Computed values

## AlIr [Pm$\bar{3}$m], Ir randomly substituted for Al, 24% of Al sites, equivalent to 11.8 per 100 total lattice sites
PBEsol results
remark: a cell changed shape, which a film might not allow
closest Al···Al contact: 2.68 Å
smallest separation between any aluminum atom and its nearest iridium neighbour: 2.47 Å
closest Ir···Ir contact: 2.51 Å

## AlCu [C2/m], disorder due to antisite defects, LRO parameter 0.90, ordered = 1, random = 0
PBEsol results
closest Al···Al contact: 2.51 Å
smallest separation between any aluminum atom and its nearest copper neighbour: 2.32 Å
closest Cu···Cu contact: 2.38 Å